Simulation summary

MgAlIn$_2$ intermetallic [I$\bar{4}$m2]
functional: LAK
theoretical E$_{gap}$: 0.0 eV

TaGe (tantalum germanide) [Cmmm]
functional: r²SCAN+SOC
theoretical E$_{gap}$: 0.0 eV

NbRu$_2$Pt intermetallic [P4/mmm], +1.12% shear strain between [100] and [001]
functional: r2SCAN
theoretical E$_{gap}$: 0.0 eV

Mg$_3$Sc$_3$Pt$_2$ intermetallic [P$\bar{6}$2m]
functional: r2SCAN
theoretical E$_{gap}$: 0.0 eV

SnCdS2 [Pmmm]
functional: HSE06
theoretical E$_{gap}$: 0.0 eV

Sn$_2$CSi$_5$ [P$\bar{4}$2m]
functional: LDA
theoretical E$_{gap}$: 0.0 eV

ZrV5O3 [P31m], on the lattice of ZrAg5O3
functional: optB88-vdW+SOC
theoretical E$_{gap}$: 0.0 eV

SnMg$_2$GeP$_4$ [I$\bar{4}$]
functional: HSE06
theoretical E$_{gap}$: 2.3 eV

TaMnCoAl intermetallic [F$\bar{4}$3m], at 4.5 GPa
functional: r²SCAN0
theoretical E$_{gap}$: 2.4 eV

WAlO$_4$ (tungsten aluminum oxide) [Cmmm], +1.2% biaxial strain in the (010) plane
functional: HSE06
theoretical E$_{gap}$: 0.0 eV

Mg$_2$HfTiN$_4$ (magnesium hafnium titanium nitride) [P2/m], +1% uniaxial strain along [001]
functional: B3PW91
theoretical E$_{gap}$: 2.0 eV

tetragonal SrHfO3 [I4/mcm], +3% biaxial strain in the (001) plane, other dimensions held
functional: WC
theoretical E$_{gap}$: 3.9 eV
measured: unstrained SrHfO3 (cubic perovskite, Pm-3m): band gap 6.1 eV